Zr-Ru compound Zr4Ru (R-3m), fixed Ti4Ru cell
functional: PBEsol
mean density of states in a window of roughly ±0.2 eV centred on EF: 0.713 states/eV per atom

L12 FePd3, [110] axis strained uniaxially by -2.4%
functional: HSE06
mean density of states in a window of roughly ±0.2 eV centred on EF: 0.324 states/eV per atom
spin polarization around the Fermi energy: -51.79 %
largest on-site spin moment: 3.852 μB
E(ε) − E(0): 5.054 meV atom⁻¹
tension-positive uniaxial stress: -5.226 GPa
observed: unstrained FePd3 (Cu3Au (L1_2) type, ordered, Pm-3m): ordered moment = 3 μB (for Fe, extrapolated to 0 K, neutron diffraction and magnetization)

V3Ta5 (P4/mmm)
functional: PBEsol
mean density of states in a window of roughly ±0.2 eV centred on EF: 1.578 states/eV per atom

Ru-Ir-Co compound Ru4IrCo (P3m1), [11-20] axis strained uniaxially by -2.4%
functional: BEEF-vdW
mean density of states in a window of roughly ±0.2 eV centred on EF: 0.985 states/eV per atom
spin polarization around the Fermi energy: -1.69 %
largest on-site spin moment: 1.481 μB
E(ε) − E(0): 12.26 meV atom⁻¹
tension-positive uniaxial stress: -12.08 GPa